First-principles data

Fe2Ni (Fd-3m) | DFT-PBEsol (remark: without LO-TO splitting) | top zone-centre optical mode 419 cm⁻¹
tetragonal scheelite lutetium niobate | SevenNet-l3i5 (machine-learned potential) (remark: without LO-TO splitting) | top zone-centre optical mode 759 cm⁻¹
BiTeF (P3m1), [11-20] axis strained by +1.6%, remaining dimensions unchanged | HSE06+D3 (remark: doubtful: a control may not isolate what it is meant to, or may not be quite as described; without LO-TO splitting) | top zone-centre optical mode 172 cm⁻¹
Mg3Cd3Se5Te (P3m1), -2.4% axial strain in the [0001] direction | MACE-MPA-0 (machine-learned potential) (remark: without LO-TO splitting) | top zone-centre optical mode 286 cm⁻¹
marcasite-type ruthenium dinitride | hybrid DFT (HSE06) (remark: without LO-TO splitting) | top zone-centre optical mode 1077 cm⁻¹
SnTi2S2Se4 (C2) | rVV10 (remark: without LO-TO splitting) | top zone-centre optical mode 325 cm⁻¹
InGa3P2As2 (Pm), on the lattice of InGa3P2Sb2 | DFT-PBEsol (remark: without LO-TO splitting) | top zone-centre optical mode 295 cm⁻¹
CsRbSn2O3 (R-3m) | SevenNet-l3i5 (machine-learned potential) (remark: without LO-TO splitting) | top zone-centre optical mode 589 cm⁻¹
WC-type zirconium monotelluride, -1.5% axial strain in the [11-20] direction | DFT-PBEsol (remark: without LO-TO splitting) | top zone-centre optical mode 212 cm⁻¹
Ti2Rh2BiAs (P-4m2) | PET-OMAD-S (machine-learned potential) (remark: without LO-TO splitting) | top zone-centre optical mode 286 cm⁻¹
CrZnAl2 (I-4m2) | HISS (remark: doubtful: a missing or small moment may come from starting with too little spin, or none; without LO-TO splitting) | top zone-centre optical mode 367 cm⁻¹
AsPO4 (Cmcm) | DFT-PBEsol (remark: without LO-TO splitting) | top zone-centre optical mode 1061 cm⁻¹